First-principles data

## cubic Zn2Ge3O8 (P4_332)
DFT (r2SCAN) results
max. polar LO freq.: 778 cm^-1

## orthorhombic RuAsP (Pmn2_1)
DFT (r2SCAN) results
max. polar LO freq.: 466 cm^-1